## scheelite-type ZrSiO4
r2SCAN meta-GGA results
electron density-of-states effective mass: 18.80 m0
lightest principal electron mass: 5.45 m0
electron effective mass in the heaviest direction: 17.05 m0
vertical energy gap from the conduction band edge to the next band up: 0.19 eV
m*_DOS,h: 5.60 m0
hole effective mass in the lightest direction: 1.63 m0

## KSbSe2 (space group #15)
r²SCAN+rVV10 results
electron density-of-states effective mass: 1.05 m0
lightest principal electron mass: 0.33 m0
electron effective mass in the heaviest direction: 2.83 m0
vertical energy gap from the conduction band edge to the next band up: 0.16 eV
m*_DOS,h: 1.03 m0
hole effective mass in the lightest direction: 0.71 m0